Simulation summary

- ZrMo<sub>7</sub>Si<sub>8</sub> (Pmmm, No. 47), constrained to the ZrTi<sub>7</sub>Si<sub>8</sub> lattice: DFT (LDA) DOS within ~0.4 eV of E<sub>F</sub> 0.758 states/eV per atom
- TaTi2SnSe8 (P2/m), at 1 GPa: DFT-r2SCAN (remark: doubtful) DOS within ~0.4 eV of E<sub>F</sub> 0.297 states/eV per atom
- Hf<sub>2</sub>Zr<sub>5</sub>N<sub>7</sub> (R-3m, No. 166), -0.75% isotropic strain within the (0001) plane: DFT (LDA) DOS within ~0.4 eV of E<sub>F</sub> 0.319 states/eV per atom
- TiMoCN (Cm, No. 8), -3.6% isotropic strain within the (001) plane: DFT-PBE DOS within ~0.4 eV of E<sub>F</sub> 0.348 states/eV per atom
- HfZrS<sub>3</sub>O (Amm2, No. 38): DFT (LDA) DOS within ~0.4 eV of E<sub>F</sub> 0.071 states/eV per atom
- In<sub>8</sub>WSSe<sub>6</sub> (P3m1, No. 156), at 0.5 GPa: r2SCAN+rVV10 DOS within ~0.4 eV of E<sub>F</sub> 0.233 states/eV per atom
- NbWS2Se2 (Pm): DFT (LDA) DOS within ~0.4 eV of E<sub>F</sub> 0.385 states/eV per atom
- Ti<sub>3</sub>Si<sub>3</sub>C<sub>5</sub> (Cm, No. 8): DFT-PBEsol DOS within ~0.4 eV of E<sub>F</sub> 0.250 states/eV per atom
- Ca<sub>3</sub>Cu<sub>2</sub>O<sub>4</sub>Cl<sub>2</sub> (I4/mmm, No. 139), under biaxial strain of +1% in the (001) plane, other dimensions fixed: DFT-PBE (remark: doubtful) DOS within ~0.4 eV of E<sub>F</sub> 0.154 states/eV per atom
- CrNbN<sub>2</sub> (P-6m2, No. 187), AFM, alternating (0001) planes: DFT-PBEsol DOS within ~0.4 eV of E<sub>F</sub> 0.631 states/eV per atom, maximum site-projected spin moment 0.007 μB, energy relative to the FM-initialized state 2.22 meV per Cr atom
- PtAl (P4/mmm): DFT-PBE DOS within ~0.4 eV of E<sub>F</sub> 0.342 states/eV per atom
- hexagonal Laves phase HfFe<sub>2</sub>, at 10 GPa: LDA (VWN) DOS within ~0.4 eV of E<sub>F</sub> 1.190 states/eV per atom, DOS spin polarization near E<sub>F</sub> -10.03 %, maximum site-projected spin moment 1.298 μB
- CaFe<sub>2</sub>OS<sub>2</sub> (Pmmn, No. 59): DFT (LDA) DOS within ~0.4 eV of E<sub>F</sub> 0.871 states/eV per atom, DOS spin polarization near E<sub>F</sub> 5.37 %, maximum site-projected spin moment 2.517 μB
- Cs<sub>2</sub>LaTa<sub>2</sub>O<sub>8</sub> (P4/mmm, No. 123), [100] axis strained by +1.6%, remaining dimensions unchanged: DFT-PBE (remark: doubtful: the average over energy may be far from the value at the Fermi level itself, and can even change the other way) DOS within ~0.4 eV of E<sub>F</sub> 0.380 states/eV per atom
- V<sub>5</sub>P<sub>4</sub>Br<sub>4</sub> (Cm, No. 8), -1% isotropic strain within the (001) plane: DFT-PBE DOS within ~0.4 eV of E<sub>F</sub> 0.581 states/eV per atom, E(ε) − E(0) 1.248 meV/atom, mean biaxial stress (tension positive) -0.998 GPa
- Hf<sub>6</sub>C<sub>5</sub> (C2/m, No. 12), +0.8% isotropic strain within the (001) plane: DFT-PBEsol DOS within ~0.4 eV of E<sub>F</sub> 0.232 states/eV per atom, E(ε) − E(0) 2.133 meV/atom, mean biaxial stress (tension positive) 3.613 GPa